DFT results

Cs3NaSe (Pm-3m, cubic) was studied in GGA-PBEsol, where its elastic stiffness coefficient c44 equals 2.03 GPa, its Poisson's ratio (Voigt–Reuss–Hill average) equals 0.281, its longitudinal sound velocity v_l (polycrystalline) equals 2.258 km s⁻¹, its transverse acoustic velocity v_T in polycrystalline form equals 1.246 km s⁻¹ and its θ_D^el equals 101.7 K.
InAlPAs (Pmm2, orthorhombic) (uniaxially strained by +1.5% along [001], zero transverse strain) was studied in evGW0@r2SCAN, where its calculated band-gap energy equals 1.67 eV.
RbK3Zn2As2H2 (Pm, monoclinic) was studied in GGA-PBEsol, where its lowest optical-branch frequency at the BZ center (negative for an imaginary mode) equals 47.88 1/cm, its direction-averaged optical dielectric constant equals 5.974 and its orientationally averaged refractive index in the long-wavelength limit equals 2.444.
ZrAg2Ga (I4/mmm) was studied in PET-OMAD-S (machine-learned potential), where its G_Hill equals 22.58 GPa, its Young's modulus (Voigt–Reuss–Hill average) equals 63.09 GPa, its elastic stiffness coefficient c11 equals 122.3 GPa, its elastic stiffness coefficient c12 equals 99.21 GPa, its elastic stiffness coefficient c13 equals 89.07 GPa and its elastic stiffness coefficient c33 equals 120.0 GPa.